Computed values

Q: What does GGA-PBE give for BiKP2S6 (P21)?
A: The theoretical density is 3.19 g/cm^3, the energy relative to the most stable decomposition products is -23 meV per atom and the cohesion energy is 3.40 eV atom⁻¹.

Q: What does GGA-PBE give for AuCu3-type UGe3 (Pm-3m)?
A: The theoretical density is 10.20 g/cm^3, the energy relative to the most stable decomposition products is -123 meV per atom, the cohesion energy is 4.69 eV atom⁻¹ and the DOS at the Fermi level is 1.00 per eV per atom.
Experiment gives it a density of 10.245 g/cm³ (Cu3Au type, X-ray).

Task: estimate the r²SCAN result for CrNiK6S6 (Cm).
Answer: theoretical density 2.27 g/cm^3, energy relative to the most stable decomposition products 18 meV per atom and cohesion energy 3.37 eV atom⁻¹

Task: estimate the r2SCAN+U result for GdCdAlTiO6 (Pc).
Answer: theoretical density 6.82 g/cm^3 and energy relative to the most stable decomposition products 17 meV per atom